First-principles data

1. (010) Mg1 Pb3 S3 Se1 surface [Cm], thickness t = 6.1 Å: r2SCAN+rVV10 E$_{vac}$ − E$_{CBM}$ 4.05 eV
2. Cs1 H4 K1 Pd1 [I-4m2], neutral vacant palladium site (Va$_\text{Pd}$), 56-atom host supercell, chemical potentials taken from the elemental phases: HSE06 defect formation enthalpy ΔH$_{f}$ 2.28 eV
3. K2RuF2Cl4 [C2/m], neutral Ru interstitial, 36-atom cell: N12 (remark: doubtful: the moment doesn't fit the electron count, so bands are partly filled on this k-mesh) total magnetic moment per cell 7.333 μB, maximum site-projected spin moment 1.373 μB
4. Mn4 Nb1 Ti3 [Pmmm], cadmium-on-manganese substitution (Cd$_\text{Mn}$) (next to 4 Nb and 4 Ti), 12.5% Cd doping: GGA-PBEsol (remark: doubtful) total magnetic moment per cell 1.072 μB
5. (100) Al2 B1 P3 surface [Imm2], thickness t = 3.6 Å: HSE12s (remark: doubtful: it includes the strain energy of another functional's geometry) surface energy 0.75 J/m²
6. Cu3 Ge4 Pt1 Sr2 [C222], bismuth-on-germanium substitution (Bi$_\text{Ge}$) (site 3 of 3), 1 out of 12: r²SCAN a-axis length 6.176 Å, cell parameter along the b axis 6.172 Å, lattice constant c 10.14 Å, doped-site bond distance d$_{avg}$, averaged over the 5 nearest neighbours 2.796 Å, relative change in mean atomic volume 2.783 %
7. Hf3 Ir10 Ta3 [P2/m]: LDA average DOS within approximately ±0.4 eV of the Fermi level 0.512 states/eV per atom
8. Ca1 Cl6 Mn1 [C2]: r²SCAN average electron effective mass 1.69 m₀
9. (10-10) Ir1 Ru5 surface [P-62m], thickness t = 4.0 Å: PET-OMat-S (machine-learned potential) surface energy 3.06 J/m²
10. Mo3 Sb2 V3 [R32]: PET-OMAD-S (machine-learned potential) elastic stiffness coefficient c$_{44}$ 121.3 GPa, Poisson's ratio (Voigt–Reuss–Hill average) 0.271, polycrystalline longitudinal elastic wave velocity v$_{l}$ 6.137 km/s, transverse sound velocity v$_{t}$ of the polycrystalline aggregate 3.438 km/s, Debye temperature from elastic constants 459.1 K
11. germanium phosphide, arsenic-on-phosphorus substitution (As$_\text{P}$) in a sheet, 1 out of 18: HSE06 ionization energy 6.04 eV
12. Ti4MnCo [P2/m]: MACE-MPA-0 (machine-learned potential) average volume per atom 14.3 Å³/atom
13. ordered MoS$_{1.5}$Se$_{0.5}$ [Pmc2$_{1}$], two-dimensional crystal, number of layers: 4: HSE06+D3 (remark: doubtful) E$_{vac}$ − E$_{CBM}$ 5.27 eV
14. Au1 O2 Sr1 [C2/m], nitrogen-on-oxygen substitution (N$_\text{O}$) (4-fold site), 1 out of 12: GGA-PBEsol theoretical energy of the lowest unoccupied state relative to the highest occupied state 0.510 eV
15. lanthanum cobaltite [R-3c], neutral lithium at an interstitial site (Li$_\text{i}$), supercell size: 40 atoms: r²SCAN total magnetic moment per cell 11 μB, maximum site-projected spin moment 2.789 μB
16. Mg4 Zn3 [R-3], neutral vacant magnesium site (Va$_\text{Mg}$) (next to 2 Mg and 6 Zn), Zn-rich limit, 28-atom supercell: PET-OMAD-S (machine-learned potential) defect formation enthalpy ΔH$_{f}$ 0.23 eV
17. Ta3W2Mo3 [R-3m], Sc substituting for Ta, 1 in 12: HSE06 substitution energy 1.78 eV
18. As2 Ba2 Ge1 [P2$_{1}$/c], antimony-on-arsenic substitution (Sb$_\text{As}$) (site 2 of 2), 1 out of 16: r²SCAN a-axis length 8.830 Å, cell parameter along the b axis 9.793 Å, lattice constant c 7.737 Å, mean dopant–nearest-neighbour distance 2.587 Å, relative change in mean atomic volume 1.015 %
19. Al1 Co1 Rh1 Ti1 [I-4m2]: r²SCAN K$_{0}$ 190 GPa
20. Fe3 Ge4 Mn1 Y2 [C222]: GGA-PBEsol formation energy from the elements -0.52 eV/atom
21. (001) Ag1 Bi1 Sr1 surface [P4/nmm], thickness t = 22.5 Å: TASK E$_{vac}$ − E$_{CBM}$ 1.46 eV
22. Ag1 Cs1 K1 Sb1 [Ama2]: r²SCAN average electron effective mass 0.69 m₀
23. (100) Cu2 In1 Rh1 surface [I-4m2], thickness t = 3.9 Å: GGA-PBEsol surface energy 1.56 J/m²
24. Co4 Ga3 V1 [I4/mmm]: GGA-PBEsol elastic stiffness coefficient c$_{13}$ 175.8 GPa, elastic stiffness coefficient c$_{33}$ 274.4 GPa, elastic stiffness coefficient c$_{44}$ 122.2 GPa, maximum site-projected spin moment 0.593 μB, Poisson's ratio (Voigt–Reuss–Hill average) 0.322, polycrystalline longitudinal elastic wave velocity v$_{l}$ 6.003 km/s